DFT results

Hf2ZrSSe5 in No. 156, +1.5% isotropic strain within the (0001) plane
functional: PET-OMat-S+D3(BJ) (machine-learned potential)
energy relative to the unstrained structure: 4.700 meV atom⁻¹
average in-plane normal stress (+ tensile, − compressive): 2.018 GPa

In3PAs2 in I-4m2, +3% biaxial strain in the (001) plane, other dimensions held
functional: PBEsol
energy relative to the unstrained structure: 18.36 meV atom⁻¹
average in-plane normal stress (+ tensile, − compressive): 3.393 GPa

Si4C3Ge in P63mc, -4.5% uniaxial strain along [0001], other dimensions held
functional: PET-OMat-S (machine-learned potential)
energy relative to the unstrained structure: 34.20 meV atom⁻¹
uniaxial stress (tension positive): -19.63 GPa

SiGe in Amm2, +2.4% biaxial strain in the (100) plane
functional: Tersoff (force field)
energy relative to the unstrained structure: 13.89 meV atom⁻¹
average in-plane normal stress (+ tensile, − compressive): 4.188 GPa